Computed values

Calculations on orthorhombic NbMo₂C in Cmcm, no. 63 (using the NbV₂C cell parameters) with r2SCAN meta-GGA yield an electronic DOS in a window of about ±0.2 eV centered on the Fermi energy of 0.507 states/eV per atom.
Calculations on cubic Co₃Al in Fm3̄m, no. 225 with PET-OMat-S (machine-learned potential) (remark: without LO-TO splitting) yield a highest-frequency Γ mode without LO–TO splitting of 342 cm^-1.
Calculations on rhombohedral Ca₂Zn₃Se₄Te in R3m, no. 160 with GGA-PBEsol yield a directional harmonic mean hole mass ⟨1/m_h*⟩⁻¹ of 0.734 m_e.
Calculations on orthorhombic SnSi₂ in Imma, no. 74 (under 2 GPa pressure) with PET-OMAD-S (machine-learned potential) yield a volume of 23.4 Å3/atom.
Calculations on trigonal MgYNi₂P₂ in P3̄m1, no. 164 with SevenNet-l3i5 (machine-learned potential) yield a shear modulus (VRH average) of 41.18 GPa, a Hill-averaged Young's modulus of 108.9 GPa, a C11 of 233.3 GPa, a C12 of 115.8 GPa, a C13 of 72.69 GPa and a C33 of 87.07 GPa.
Calculations on tetragonal CsRbBr₂F₂ in I4mm, no. 107 (under 2 GPa pressure) with r2SCAN meta-GGA yield a unit-cell edge length a of 4.045 Å, a c of 19.60 Å, a crystal density of 4.309 g/cm³, a mean nearest-neighbour (NN) spacing of 2.543 Å, a smallest first-neighbour distance of bromine of 2.339 Å and a maximum first-shell Br–neighbour separation r_max of 2.638 Å.
With HSE06 hybrid DFT, we obtain for tetragonal YGa₂AlN₄ in I4̄, no. 82 (using the ScGa₂AlN₄ cell parameters) a calculated bandgap energy of 3.59 eV.
Calculations on monoclinic VMoNbS₆ in Cm, no. 8 (-2% biaxial strain parallel to (001)) with r2SCAN+D3(BJ) yield an electronic DOS in a window of about ±0.2 eV centered on the Fermi energy of 0.225 states/eV per atom, a strain energy of 12.02 meV atom⁻¹ and an average in-plane stress (tensile positive) of -5.609 GPa.
Calculations on magnesite (MgCO3) in R-3c with WC yield a directional harmonic mean hole mass ⟨1/m_h*⟩⁻¹ of 2.931 m_e.
Calculations on hexagonal YCuSi in P6̄2m, no. 189 with PET-OMat-S (machine-learned potential) (remark: without LO-TO splitting) yield a highest-frequency Γ mode without LO–TO splitting of 330 cm^-1.
With r2SCAN+rVV10, we obtain for tetragonal ZrCoGe₂ in P4/nmm, no. 129 a formation energy of -0.54 eV per atom.
Calculations on rhombohedral Ra₂LaSbO₆ in R3̄, no. 148 (uniaxial strain ∥ [112̄0]: -1.5%) with PET-MAD-S 1.6 (machine-learned potential) yield a volume of 16.7 Å3/atom.